- ordered Hf0.5Zr0.5O2 [Pc, no. 7], complex formed by Zr-site Al and Zr-site La, polar orthorhombic phase, Hf and Zr in alternate (001) planes, charge -2, atom: Al with 5 O at 1.83 to 2.12 Å, part of the defect: HSE06 ΔSCF on r²SCAN geometries (remark: such values missed their lab check, which had only other elements) core-level Al 2p binding-energy shift (relative to Al on Hf's site at charge -1) -0.22 eV
- bilayer of a-Al2O3 on top of a-InGaZn4O7, Al atom (bonded to 5 O at 1.76 to 1.90 Å; 4.6 Å from the defect's centre; 3.3 Å into the amorphous Al2O3 from the other interface) at an O vacancy with added H (charge +3; 3.7 Å into the amorphous Al2O3 from the interface) in a stack: PBEsol ΔSCF on HSE06 geometries (remark: atoms' shifts narrowly missed their lab check; one small model of the interface; includes a wider rearrangement of the stack; atoms move off their sites; the passivant doesn't stay bonded at the defect; a lower structure may be missing; the frozen core made Al's shifts 12% off in test molecules) core-level Al 2p binding-energy shift (relative to the same atom without the defect) 0.67 eV, initial-state part of the Al 2p shift (relative to the same atom without the defect) 0.74 eV, final-state (screening) part of the Al 2p shift (relative to the same atom without the defect) -0.07 eV
- alpha-quartz germania [P3121, no. 152], complex formed by Ge-site Al and Ge-site Si, charge -1, atom: Al with 4 O at 1.74 to 1.75 Å, part of the defect: PBEsol ΔSCF on r²SCAN geometries (remark: such values missed their lab check, which had only other elements) core-level Al 2p binding-energy shift (relative to Al on Ge's site at charge -1) 0.04 eV
- α-Al2O3 [R-3c], Ca on Al's site next to interstitial Cu, charge 0, atom: Al with 6 O at 1.80 to 2.14 Å and 1 Cu at 2.17 Å, 2.2 Å from the defect: HSE06 ΔSCF on r²SCAN geometries (remark: such values missed their lab check, which had only other elements) core-level Al 2p binding-energy shift (relative to the perfect crystal) -0.14 eV
- amorphous Al2O3 between TiN(001) electrodes with 5.2 more O per nm², added Al atom (bonded to 6 O at 1.89 to 2.11 Å; 2.1 Å into the amorphous Al2O3 from the electrode's outer plane) at Al on N's site (2.1 Å into the amorphous Al2O3 from the electrode's outer plane) in a stack: r²SCAN ΔSCF (remark: atoms' shifts narrowly missed their lab check; one small model of the interface; the stack has a lower, rebuilt form; includes a wider rearrangement of the stack; atoms move off their sites; the shift's zero is unsure by a few tenths of an eV; the frozen core made Al's shifts 12% off in test molecules) core-level Al 2p binding-energy shift (relative to the mean line 3 to 5.5 Å from the metal in the amorphous Al2O3 without the defect) 1.14 eV
- monoclinic-phase HfO2(001) capacitor with Ti3AlC(001) electrodes, Al atom (bonded to 8 Ti at 2.63 to 2.84 Å and 1 Nb at 2.65 Å; bonded to the added Nb; 0.3 Å into the electrode from the electrode's outer plane) at Nb on Hf's site (2.2 Å into the monoclinic HfO2(001) from the electrode's outer plane) in a stack: r²SCAN ΔSCF (remark: atoms' shifts narrowly missed their lab check; one small model of the interface; the stack's own moments are left out; the frozen core made Al's shifts 12% off in test molecules) core-level Al 2p binding-energy shift (relative to the same atom without the defect) -0.24 eV
- amorphous ZrO2 on amorphous Al2O3, Al atom (bonded to 3 O at 1.79 to 1.94 Å; 1.6 Å from the defect's centre; 4.1 Å into the amorphous Al2O3 from the interface) at an O vacancy (charge 0; 3.0 Å into the amorphous Al2O3 from the interface) in a stack: HSE06 ΔSCF (remark: atoms' shifts narrowly missed their lab check; one small model of the interface; the frozen core made Al's shifts 12% off in test molecules) core-level Al 2p binding-energy shift (relative to the mean line inside the amorphous Al2O3 without the defect) -1.42 eV
- metal-insulator-metal stack (amorphous Al2O3, W(110) electrodes, O excess of 6.2 atoms/nm²), Al atom (bonded to 5 O at 1.81 to 1.94 Å; 2.3 Å from the defect's centre; 3.4 Å into the amorphous Al2O3 from the electrode's outer plane) at an O vacancy (3.8 Å into the amorphous Al2O3 from the electrode's outer plane) in a stack: LAK ΔSCF on r²SCAN geometries (remark: atoms' shifts narrowly missed their lab check; one small model of the interface; the stack has a lower, rebuilt form; includes a wider rearrangement of the stack; a lower structure may be missing; a final state screened by an electron from the metal, up to 1 eV under the poorly screened one; the shift's zero is unsure by a few tenths of an eV; the frozen core made Al's shifts 12% off in test molecules) core-level Al 2p binding-energy shift (relative to the mean line 3 to 5.5 Å from the metal in the amorphous Al2O3 without the defect) 0.55 eV
- amorphous Al2O3 on amorphous InGa3Zn2O8, Al atom (bonded to 4 O at 1.79 to 2.11 Å and 1 N at 1.84 Å; bonded to the added N; 3.6 Å into the amorphous Al2O3 from the interface) at an O vacancy with added N (charge -1; 5.4 Å into the amorphous Al2O3 from the interface) in a stack: PBEsol ΔSCF on HSE06 geometries (remark: atoms' shifts narrowly missed their lab check; one small model of the interface; includes a wider rearrangement of the stack; the frozen core made Al's shifts 12% off in test molecules) core-level Al 2p binding-energy shift (relative to the same atom without the defect) -0.46 eV, initial-state part of the Al 2p shift (relative to the same atom without the defect) -0.33 eV, final-state (screening) part of the Al 2p shift (relative to the same atom without the defect) -0.13 eV
- Si3N4 on the polar faces of Al0.25Ga0.75N, Al atom (bonded to 3 N at 1.80 to 2.06 Å and 1 Si at 2.55 Å; 2.7 Å from the defect's centre; 0.6 Å into the Al0.25Ga0.75N from the interface at the N face (000-1) of Al0.25Ga0.75N) at an N vacancy (charge -1; 3.3 Å into the Al0.25Ga0.75N from the interface at the N face (000-1) of Al0.25Ga0.75N) in a stack: r²SCAN ΔSCF on HSE06 geometries (remark: atoms' shifts narrowly missed their lab check; one small model of the interface; the frozen core made Al's shifts 12% off in test molecules) core-level Al 2p binding-energy shift (relative to the same atom without the defect) -1.00 eV